Calculated properties

Zr3Si2 (P4/mbm) was studied in vdW-DF-cx, where its density of states within about 0.4 eV of the Fermi level equals 0.722 states/eV per atom. Within r2SCAN, Cu2PdLa5 (Fmmm) is found to have a density of states within about 0.4 eV of the Fermi level of 1.145 states/eV per atom. A neutral vacancy on the Co sublattice in Pd6CoMn (P4/mmm) (32-atom supercell) was studied in HSE06 (remark: doubtful: the run may have ended in a false, metastable or unconverged electronic or spin state), where its density of states within about 0.4 eV of the Fermi level equals 0.500 states/eV per atom, its spin polarisation near the Fermi level equals -52.75 % and its net spin moment of the cell equals 32.22 μB. Neutral Au on the Hf site in AuHf4S8 (I-4m2) (26-atom supercell) was studied in r2SCAN, where its density of states within about 0.4 eV of the Fermi level equals 0.147 states/eV per atom. Within optB88-vdW, a neutral S vacancy (site 1 of 3) in Hf3Ta2S3Se7 (P3m1) (45-atom cell) is found to have a density of states within about 0.4 eV of the Fermi level of 0.313 states/eV per atom. V (Im-3m) was studied in r2SCAN, where its density of states within about 0.4 eV of the Fermi level equals 1.593 states/eV per atom. In2ScTe4 (Imma) was studied in BLYP, where its density of states within about 0.4 eV of the Fermi level equals 0.420 states/eV per atom. A neutral S-on-Se antisite in V5Se2S2 (C2/m) (27-atom cell) was studied in PBEsol, where its density of states within about 0.4 eV of the Fermi level equals 0.671 states/eV per atom. Within rVV10, a neutral W interstitial in NbW3Se5Te3 (P3m1) (36-atom cell) is found to have a density of states within about 0.4 eV of the Fermi level of 0.193 states/eV per atom. Within TM, a neutral vacancy on the Cu sublattice in Cu2Pt3 (P4/m) (30-atom supercell) is found to have a density of states within about 0.4 eV of the Fermi level of 0.950 states/eV per atom. Within PBEsol, Ti-site Ni in Co7Ti4Ge6 (Im-3m) (12.5% Ni doping) is found to have a density of states within about 0.4 eV of the Fermi level of 0.666 states/eV per atom. Within r2SCAN, neutral Ti on the Hf site in Ti3HfC2 (P63/mmc) (48-atom supercell) is found to have a density of states within about 0.4 eV of the Fermi level of 0.593 states/eV per atom. Neutral interstitial N in AgEuP (P63/mmc) (24-atom supercell) was studied in HSE06 (remark: doubtful), where its density of states within about 0.4 eV of the Fermi level equals 0.161 states/eV per atom. A neutral vacancy on the Sn sublattice in BiSn4In10 (I4/m) (30-atom supercell) was studied in PBEsol (remark: doubtful), where its density of states within about 0.4 eV of the Fermi level equals 0.409 states/eV per atom. A neutral Mo vacancy (next to 12 Fe, 3 Mo and 1 W) in WMo3Fe8 (P3m1) (36-atom cell) was studied in PBEsol (remark: doubtful), where its density of states within about 0.4 eV of the Fermi level equals 1.232 states/eV per atom, its spin polarisation near the Fermi level equals 6.18 % and its largest spin moment on one atom equals 1.114 μB. Within revTPSS, Pb substituting for Mg in Mg3Y3Au2Al (P31m) (1 in 9) is found to have a density of states within about 0.4 eV of the Fermi level of 0.544 states/eV per atom. Mg-site Cd (site 2 of 3) in Pt6Mg5Ca (Cmmm) (substitution level 1/15) was studied in HSE06, where its density of states within about 0.4 eV of the Fermi level equals 0.197 states/eV per atom. Within OFR2, neutral interstitial Cu in In5N2PAs2 (Cm) (30-atom supercell) is found to have a density of states within about 0.4 eV of the Fermi level of 0.111 states/eV per atom. A neutral Sr-on-Mg antisite (site 1 of 3) in SrMg6Al2 (P4/mmm) (72-atom cell) was studied in PBEsol, where its density of states within about 0.4 eV of the Fermi level equals 0.462 states/eV per atom. Na-site K in Au3LiNa2 (P63/mmc) (substitution level 1/12) was studied in r2SCAN, where its density of states within about 0.4 eV of the Fermi level equals 0.242 states/eV per atom. AlWNb2C2 (P3m1) was studied in r²SCAN+rVV10, where its density of states within about 0.4 eV of the Fermi level equals 0.401 states/eV per atom. Within HSE06, a neutral C vacancy (site 2 of 2) in Hf7C3 (R-3m) (30-atom cell) is found to have a density of states within about 0.4 eV of the Fermi level of 0.451 states/eV per atom. When NiSi (Pnma) is measured, the Young's modulus is 132 GPa (average for polycrystalline thin film). B31 NiSi was studied in PBEsol, where its density of states within about 0.4 eV of the Fermi level equals 0.269 states/eV per atom, its shear modulus (Hill average) equals 85.48 GPa, its Young's modulus (Hill average) equals 222.3 GPa, its Poisson's ratio (Hill average) equals 0.300, its longitudinal speed of sound in a polycrystal equals 7.006 km/s and its transverse speed of sound in a polycrystal equals 3.744 km/s. Fe-site Rh in Fe2NbBa3O9 (P-3m1) (substitution level 1/4) was studied in mBEEF, where its density of states within about 0.4 eV of the Fermi level equals 0.163 states/eV per atom, its spin polarisation near the Fermi level equals -18.36 %, its net spin moment of the cell equals 14.6 μB and its largest spin moment on one atom equals 3.992 μB. Neutral Fe on the Si site (9-fold site) in FeZr2Si2 (C2/m) (30-atom supercell) was studied in HSE06, where its density of states within about 0.4 eV of the Fermi level equals 0.370 states/eV per atom, its spin polarisation near the Fermi level equals -3.98 %, its net spin moment of the cell equals 15.2 μB and its largest spin moment on one atom equals 2.944 μB. Fe substituting for Al (site 2 of 2) in Co4GaAl3 (Pmmm) (1 in 12) was studied in r²SCAN+rVV10 (remark: doubtful), where its density of states within about 0.4 eV of the Fermi level equals 0.335 states/eV per atom, its spin polarisation near the Fermi level equals 31.03 %, its net spin moment of the cell equals 6.755 μB and its largest spin moment on one atom equals 3.094 μB. Zn10Cu2Sc (P-1) was studied in LDA, where its density of states within about 0.4 eV of the Fermi level equals 0.353 states/eV per atom. Within rev-vdW-DF2, neutral Bi on the Pt site (site 4 of 4) in BiSn2Pt9 (P4/mmm) (24-atom supercell) is found to have a density of states within about 0.4 eV of the Fermi level of 0.544 states/eV per atom. A neutral C vacancy in Zr2AuC (P63/mmc) (32-atom cell) was studied in OFR2, where its density of states within about 0.4 eV of the Fermi level equals 0.714 states/eV per atom. Within AM05, O-site C (site 8 of 9) in Magnéli phase Ti5O9 (substitution level 1/18) is found to have a density of states within about 0.4 eV of the Fermi level of 0.512 states/eV per atom, a net spin moment of the cell of 0.002 μB and a largest spin moment on one atom of 0.000 μB. Within r2SCAN, Pd-site Pt (site 1 of 3) in Ni5Pd3Ge4 (Pm) (substitution level 1/6) is found to have a density of states within about 0.4 eV of the Fermi level of 0.476 states/eV per atom. A neutral vacancy on the Cu sublattice (8-fold site) in Cu5Mg (P6/mmm) (36-atom supercell) was studied in LDA, where its density of states within about 0.4 eV of the Fermi level equals 0.339 states/eV per atom.